According to TM, Pb4CdSTe4 in R-3m (ε_[1-100] = +3%, uniaxial) has a calculated VBM–CBM gap of 0.6 eV.